{"formula": "Mn4Al2B4O12Te", "sg": "I-42m", "case": "(110) surface", "xc": "r²SCAN+U", "ionization energy [eV]": 5.09}
{"formula": "Cu3O4", "sg": "Fm-3m", "case": "(210) surface", "xc": "r2SCAN meta-GGA", "surface energy [J/m²]": 0.37}
{"formula": "Sr3Cu2O4", "sg": "Pmmn", "case": "no spin", "xc": "r2SCAN meta-GGA", "crystal density [g/cm^3]": 5.55, "cohesive energy [eV/atom]": 4.86, "DOS at E_F [per eV per atom]": 0.139}
{"formula": "tetragonal LiNi2O(PO4)", "sg": "No. 109", "xc": "r²SCAN+U", "net spin moment [μB per atom]": 0.00}
{"formula": "Ti2MnCo", "sg": "Fm-3m", "xc": "r2SCAN meta-GGA", "atomic volume [A^3/atom]": 12.9}
{"formula": "monoclinic Y2NiSnSe6", "sg": "No. 11", "xc": "r²SCAN+rVV10", "largest site-resolved magnetic moment [Bohr magnetons]": 1.37, "magnetic polarization J [T]": 0.00, "energetic preference for ferromagnetism over the lowest-lying alternative ordering [meV per magnetic atom]": -42}
{"formula": "orthorhombic KBa2SrCrTiRu2O12", "sg": "No. 67", "xc": "r2SCAN meta-GGA", "magnetization allowing for noncollinear spins [T]": 0.09, "net moment per magnetic atom from an unconstrained noncollinear calculation [Bohr magnetons]": 0.60}
{"formula": "Ni2HfO5", "sg": "Pnnm", "xc": "r²SCAN+U", "net spin moment [μB per atom]": 0.00}
{"formula": "NaHgAs", "sg": "P-62m", "case": "(10-12) surface", "xc": "r²SCAN+rVV10", "surface energy [J/m²]": 0.50}
{"formula": "orthorhombic IrO(AsO4)", "sg": "No. 19", "xc": "r²SCAN+rVV10", "crystal density [g/cm^3]": 6.22}
{"formula": "triclinic Y2Ti3Mo5O24", "sg": "No. 1", "xc": "r²SCAN+rVV10", "enthalpy of formation [eV/atom]": -2.69}
{"formula": "tetragonal BaCdOS", "sg": "No. 119", "xc": "r2SCAN meta-GGA", "enthalpy of formation [eV/atom]": -1.81}
{"formula": "hexagonal V2Au3P3", "sg": "No. 187", "xc": "r²SCAN+rVV10", "crystal density [g/cm^3]": 10.51, "decomposition energy (negative if stable) [meV atom⁻¹]": 113, "cohesive energy [eV/atom]": 4.38, "DOS at E_F [per eV per atom]": 0.38}
{"formula": "CaYAlO4", "sg": "I4mm", "xc": "r2SCAN meta-GGA", "net spin moment [μB per atom]": 0.00}
{"formula": "rhombohedral NaBa4YIr2O12", "sg": "No. 166", "xc": "r2SCAN meta-GGA", "remark": "the magnetic order is undecided", "largest site-resolved magnetic moment [Bohr magnetons]": 1.12, "magnetic polarization J [T]": 0.00}
{"formula": "Hf6AlP2", "sg": "P-62c", "xc": "r²SCAN+rVV10", "net spin moment [μB per atom]": 0.00}
{"formula": "monoclinic TcAs4", "sg": "No. 9", "xc": "r2SCAN meta-GGA", "shear elastic modulus [GPa]": 80, "Young's modulus E [GPa]": 195}
{"formula": "BaTi3Ga5", "sg": "Pmma", "xc": "r2SCAN meta-GGA", "remark": "the magnetic order is undecided", "largest site-resolved magnetic moment [Bohr magnetons]": 0.16, "magnetic polarization J [T]": 0.00, "spin polarization ratio at the Fermi energy (absolute value) [%]": 0.00, "energetic preference for ferromagnetism over the lowest-lying alternative ordering [meV per magnetic atom]": -1}
{"formula": "cubic HfTiMn4", "sg": "No. 216", "xc": "DFT (PBEsol)", "shear elastic modulus [GPa]": 63, "Young's modulus E [GPa]": 173}
{"formula": "rhombohedral Er2Mo4Mn3B6", "sg": "No. 166", "xc": "r2SCAN meta-GGA", "atomic volume [A^3/atom]": 12.7}
{"formula": "monoclinic CuGa3O5", "sg": "No. 4", "xc": "r2SCAN meta-GGA", "crystal density [g/cm^3]": 6.01, "decomposition energy (negative if stable) [meV atom⁻¹]": 45, "cohesive energy [eV/atom]": 4.74}
{"formula": "orthorhombic SrYPd2Bi3", "sg": "No. 25", "xc": "r2SCAN meta-GGA", "atomic volume [A^3/atom]": 27.2}
{"formula": "monoclinic CaVHSiO4", "sg": "No. 15", "xc": "r²SCAN+U", "net spin moment [μB per atom]": 0.00}
{"formula": "tetragonal La3V4Fe3", "sg": "No. 129", "xc": "r2SCAN meta-GGA", "enthalpy of formation [eV/atom]": 0.00}